formula & system & method & remark & result \\
\hline
Ti at Hf's lattice site in an m-HfO$_{2}$(010) stack between TiN(001) electrodes & in m-HfO$_{2}$, 3.3 Å from the outermost atomic plane of the electrode at interface 1, coordinated by 7 O, 9.4×10¹³ cm⁻² & DFT-r2SCAN & one site in one model; includes another atom's leaving its site; includes a wider rearrangement of the stack; not checked against measurements & formation energy at the electrode's Fermi level (against hcp Ti and hcp Hf) 1.05 eV \\
V_O in TiN(001)/m-ZrO$_{2}$(010)/TiN(001) with 5.5 additional O/nm² & in m-ZrO$_{2}$, 4.4 Å from the outermost atomic plane of the electrode at interface 1, coordinated by 4 Zr, 9.2×10¹³ cm⁻² & DFT-r2SCAN & one site in one model; only metastable here; not checked against measurements & formation energy with the electron reservoir at the electrode Fermi level and O$_{2}$ molecules as the atomic reservoir 6.17 eV; energy change for transferring the O from this site into the electrode in place of an inner N, which shifts towards or into the interface (negative when favourable) 5.31 eV; scavenging energy for moving this site's O into an existing N vacancy in the electrode (negative = favourable) 1.32 eV; energy change on moving this site's O atom to the closer interface (negative if energetically favorable) 4.24 eV \\
substitutional F_O in a TiN(111)/o-Hf$_{0.5}$Zr$_{0.5}$O$_{2}$/TiN(111) stack & 1.1 angstrom from the electrode's outer atomic plane at interface no. 1, bonding partners 3 Ti and 1 Zr, 6.3×10¹³ per square centimetre & DFT-PBEsol & one site in one model; includes another atom's leaving its site; not checked against measurements & E^f at E$_{F}$ of the metal electrode, vs. F$_{2}$ and O$_{2}$ molecules 0.84 eV \\